DFT results

Q: What does PBE give for nickel disilicide (Fm-3m)?
A: The DOS within ~0.2 eV of E_F is 0.292 states/eV per atom and the Fermi velocity averaged over the Fermi surface is 6.717 10⁵ m/s.

Q: What does HSE06@PBE give for the (11-20) facet of HgAs2O6 (P-31m) (9.9 Å film)?
A: The calculated band gap is 3.2 eV.

Task: estimate the optB86b-vdW result for the (0 0 1) facet of Zn2C (P42/mnm) (4.9 Å film).
Answer: DOS within ~0.2 eV of E_F 0.593 states/eV per atom

Q: What does PBEsol give for a sheet of 2H-TaS2 (P63/mmc) (2 layers)?
A: The calculated band gap is 0.0 eV.

Task: estimate the LDA result for HfGeSi4N8 (Pm).
Answer: calculated band gap 2.8 eV

Q: What does PBE give for an antimony dopant on a magnesium site (site 2 of 2) in ordered Mg2Ge0.5Si0.5O4 (P3m1) (1 in 8)?
A: The ΔE_sub is 5.4 eV.

Q: What does PBEsol give for the (1 0 0) facet of CoNi2Si6 (I4/mmm) (5.7 Å film)?
A: The γ_surf is 1.8 J/m^2.

Q: What does PBEsol give for ordered Cd0.2Hg0.2Zn0.6S (R3m)?
A: The average electron effective mass is 0.12 m_0.

Task: estimate the PET-MAD-S 1.6 (machine-learned potential) result for PbSnSSe (R3m).
Answer: atomic volume 27 A^3/atom

Task: estimate the PBE result for a neutral vanadium vacancy in a sheet of ZrV2O6H2 (33-atom cell).
Answer: separation of the outermost nuclei along the surface normal 6.516 Å, mean radial displacement of the defect's first coordination shell (positive outward) -0.680 Å and maximum change in position of a host atom 1.729 Å

Task: estimate the PBEsol result for Rb3TlGa4Se4Te4 (C222).
Answer: mean Rb–neighbor distance (10 nearest neighbors) 3.542 Å

Task: estimate the PBE result for the (1 1 0) facet of niobium phosphide (I41md) (7.1 Å film).
Answer: γ_surf 2.2 J/m^2

Task: estimate the LDA result for neutral phosphorus on the arsenic site in In2AlP2As (P-3m1) (24-atom cell).
Answer: mean radial displacement of the defect's first coordination shell (positive outward) -0.056 Å and maximum change in position of a host atom 0.057 Å

Q: What does optB88-vdW give for ZrMo2 (I41/amd) (under -0.8% of biaxial strain in the (001) plane)?
A: The DOS within ~0.4 eV of E_F is 0.642 states/eV per atom.

Task: estimate the LDA result for the (111) surface of Cs2TeCl6 (Fm-3m) (11.6 Å film).
Answer: average nearest-neighbor distance 2.752 Å and film thickness t from the outermost nuclear positions 8.719 Å

Q: What does PBE give for the (100) surface of Ga3AsSb2 (I-4m2) (10.6 Å film)?
A: The ionization energy is 4.5 eV.